Simulation summary

According to r2SCAN+rVV10 with PBEsol's Born charges and ε∞, anatase TiO2 with 1 Si for Ti in 8 formula units ((001) film at 0% biaxial strain, space group P-42m, the ideal anatase cell's axes a ≤ b, single domain at 0 K and fixed strain) (remark: this method missed its lab check) has a Tr(ε_static)/3 of 36.6, an out-of-plane ε(0) of 23.9, a static dielectric constant along a of 43.0, a static permittivity εb of 43.0 and a c-axis static dielectric constant of 23.9.
At the DFT (LDA) level, Y-Ta co-doped m-ZrO2 (P21/c), 6.25 cat% Y and 6.25 cat% Ta (epitaxially strained to the (001) plane of the polar phase at 0% biaxial strain, in its own lowest-energy orientation, single Zr28Y2Ta2O64 SQS) (remark: not checked against measurements) shows a mean static k value at fixed strain of 19.7, an out-of-plane static permittivity at fixed strain, long axis along the film normal and twofold axis in plane of 16.2, a tr(ε∞)/3 of 5.32, a smallest principal component of the clamped static dielectric tensor of 16.0, an intermediate principal static dielectric constant at constant strain of 21.0 and a largest eigenvalue of the static dielectric tensor at fixed strain of 22.2.
At the DFT-PBEsol level, t-Hf0.75Zr0.25O2 (P42/nmc) (fully relaxed, single Hf24Zr8O64 SQS) (remark: the same calculation in r2SCAN+rVV10 missed its lab check; functionals disagree widely) shows a mean static k value at fixed strain of 72.9, a smallest principal component of the clamped static dielectric tensor of 18.4, an intermediate principal static dielectric constant at constant strain of 98.2 and a largest eigenvalue of the static dielectric tensor at fixed strain of 102.2.
According to DFT (LDA), ZrO2 in the tetragonal P42/nmc structure with Gd replacing 6.25% of the cations, charge-balanced by vacancies on 1.56% of the O sites (epitaxially strained to the (111) plane of the polar phase at +1% biaxial strain, in its own lowest-energy orientation, single Zr30Gd2O63 SQS) (remark: the same calculation in r2SCAN+rVV10 missed its lab check) has a mean static k value at fixed strain of 38.9, an out-of-plane static permittivity at fixed strain, fourfold axis about 55° from the film normal of 30.7, a smallest principal component of the clamped static dielectric tensor of 22.2, an intermediate principal static dielectric constant at constant strain of 39.4 and a largest eigenvalue of the static dielectric tensor at fixed strain of 55.2.
According to hybrid DFT (HSE06), Sn-doped m-HfO2 (P21/c), 18.8 cat% Sn (fully relaxed, single Hf26Sn6O64 SQS) has a mean static k value at fixed strain of 17.8, a smallest principal component of the clamped static dielectric tensor of 14.2, an intermediate principal static dielectric constant at constant strain of 18.1 and a largest eigenvalue of the static dielectric tensor at fixed strain of 21.0.
At the r2SCAN+rVV10 with PBEsol's Born charges and ε∞ level, a perovskite cell of 8 SrHfO3 units with co-substitution of 1 Hf by Y and 1 O by F (most favorable arrangement found, cell and ions relaxed, space group P1, pseudo-cubic axes with a ≤ b ≤ c, monodomain fixed-strain response at 0 K) (remark: this method missed its lab check) shows a Tr(ε_static)/3 of 26.7, a static dielectric constant along a of 29.0, a static permittivity εb of 25.3 and a c-axis static dielectric constant of 25.7.
According to r2SCAN+rVV10, La-V co-doped m-ZrO2 (P21/c), 6.25 cat% La and 6.25 cat% V (fully relaxed, single Zr28La2V2O64 SQS) has a mean static k value at fixed strain of 22.4, a smallest principal component of the clamped static dielectric tensor of 17.3, an intermediate principal static dielectric constant at constant strain of 23.4 and a largest eigenvalue of the static dielectric tensor at fixed strain of 26.5.
At the DFT (r2SCAN) level, monoclinic (P21/c) Hf0.5Zr0.5O2 with Gd on 12.5% of the cation sites and compensating vacancies on 3.12% of the O sites (clamped to the polar phase's (001) plane at -2% biaxial strain, in its own lowest orientation, one quasi-random Hf14Zr14Gd4O62 cell) (remark: not checked against measurements) shows a mean static k value at fixed strain of 18.0, an out-of-plane static permittivity at fixed strain, long axis along the film normal and twofold axis in plane of 16.0, a tr(ε∞)/3 of 4.61, a smallest principal component of the clamped static dielectric tensor of 15.7, an intermediate principal static dielectric constant at constant strain of 18.7 and a largest eigenvalue of the static dielectric tensor at fixed strain of 19.6.
According to r2SCAN+rVV10, In/Ta co-doped tetragonal ZrO2 (P42/nmc) with 6.25% In and 6.25% Ta on the cation sites (fully relaxed, single Zr28In2Ta2O64 SQS) (remark: this method missed its lab check) has a mean static k value at fixed strain of 57.4, a smallest principal component of the clamped static dielectric tensor of 18.1, an intermediate principal static dielectric constant at constant strain of 75.9 and a largest eigenvalue of the static dielectric tensor at fixed strain of 78.1.
According to DFT (LDA), the polar Pca2₁ phase of ZrO2 doped with N on 3.12% of anion sites and compensated by vacancies on 1.56% of O sites ((001) film, biaxial misfit strain +2%, Zr32O61N2 computational cell) (remark: not checked against measurements) has a mean static k value at fixed strain of 26.5, a static dielectric constant normal to the film at fixed strain of 27.4, a tr(ε∞)/3 of 5.59, an ε11^S (static, a = long axis) of 22.9, a b-axis static k value at fixed strain of 29.1 and an ε33^S (static, polar axis c) of 27.4.
According to r2SCAN+rVV10, strontium-doped ZrO2, monoclinic P21/c polymorph, 3.12% cation-site substitution, 1.56% of O sites vacant as compensation (epitaxially strained to the (001) plane of the polar phase at -1% biaxial strain, in its own lowest-energy orientation, single Zr31SrO63 SQS) (remark: not checked against measurements) has a mean static k value at fixed strain of 19.3, an out-of-plane static permittivity at fixed strain, long axis along the film normal and twofold axis in plane of 16.5, a tr(ε∞)/3 of 4.86, a smallest principal component of the clamped static dielectric tensor of 16.2, an intermediate principal static dielectric constant at constant strain of 20.5 and a largest eigenvalue of the static dielectric tensor at fixed strain of 21.3.
According to DFT (r2SCAN), Al-V co-doped m-HfO2 (P21/c), 6.25 cat% Al and 6.25 cat% V (fully relaxed, single Hf28Al2V2O64 SQS) has a mean static k value at fixed strain of 20.2, a smallest principal component of the clamped static dielectric tensor of 15.5, an intermediate principal static dielectric constant at constant strain of 22.0 and a largest eigenvalue of the static dielectric tensor at fixed strain of 23.2.
According to r2SCAN+rVV10, polar orthorhombic (Pca21) ZrO2 with La on 6.25% of the cation sites, Ge on 3.12% of the cation sites and compensating vacancies on 1.56% of the O sites (stress-free, one quasi-random Zr29La2GeO63 cell) has a mean static k value at fixed strain of 28.4, an ε11^S (static, a = long axis) of 23.8, a b-axis static k value at fixed strain of 28.6 and an ε33^S (static, polar axis c) of 32.8.
At the DFT (LDA) level, tetragonal Hf0.5Zr0.5O2 in P42/nmc with W at 6.25% of the cation sites and cation vacancies at 3.12% of the cation sites for charge neutrality (fully relaxed, single Zr15Hf14W2O64 SQS) (remark: the same calculation in r2SCAN+rVV10 missed its lab check; the tetragonal cell is distorted, and is tetragonal only on average) shows a mean static k value at fixed strain of 36.9, a smallest principal component of the clamped static dielectric tensor of 24.0, an intermediate principal static dielectric constant at constant strain of 39.5 and a largest eigenvalue of the static dielectric tensor at fixed strain of 47.3.
According to DFT (LDA), Al,Si-codoped polar orthorhombic (Pca2_1) Hf0.5Zr0.5O2 with Al on 6.25% and Si on 3.12% of the cation sites and compensating vacancies on 1.56% of the O sites (fully relaxed, single Zr15Hf14Al2SiO63 SQS) has a mean static k value at fixed strain of 28.3, an ε11^S (static, a = long axis) of 20.0, a b-axis static k value at fixed strain of 27.1 and an ε33^S (static, polar axis c) of 37.9.
At the DFT (LDA) level, polar orthorhombic (Pca21) ZrO2 with Nd on 6.25% of the cation sites and compensating vacancies on 1.56% of the O sites ((111)-oriented film at 0% biaxial strain, single Zr30Nd2O63 special quasirandom structure) (remark: not checked against measurements) shows a mean static k value at fixed strain of 25.5, a static dielectric constant normal to the film at fixed strain of 25.6, a tr(ε∞)/3 of 5.43, an ε11^S (static, a = long axis) of 21.5, a b-axis static k value at fixed strain of 27.0 and an ε33^S (static, polar axis c) of 28.2.